Simulation summary

| compound | system | functional | remark | mean net Bader charge on the cations of cation layer 1 [e] | mean net Bader charge on the cations of cation layer 2 [e] | mean net Bader charge on the cations of cation layer 3 [e] | mean net Bader charge on the cations of cation layer 4 [e] | mean net Bader charge on the cations of cation layer 5 [e] | mean net Bader charge on the cations of cation layer 6 [e] |
|---|---|---|---|---|---|---|---|---|---|
| shorted metal-insulator-metal capacitor with MoSi2(110) electrodes and a wurtzite Al0.86B0.14N(0001) dielectric | 8 cation planes thick, ordered alloy with zigzag chains of the rarer cation, tetragonal MoSi2 strained to fit the film, abrupt single-domain model, planes counted from the interface that the polarization points away from | r2SCAN+rVV10 | not checked against measurements; an electrode reconstructed | 2.36 | 2.36 | 2.36 | 2.36 | 2.36 | 2.36 |
| a shorted capacitor of polar (Pca21) HfO2 (001) between Ti-ended TiN(111) electrodes | 8 cation planes thick, rock-salt TiN strained to fit the film, abrupt single-domain model, polarization counted from cubic fluorite, with 1/2 O added and 1/2 H added for each outermost cation at its top interface, polarized toward the top interface, planes counted from the interface that the polarization points away from | r2SCAN+rVV10 | not checked against measurements | 2.18 | 2.65 | 2.65 | 2.66 | 2.66 | 2.65 |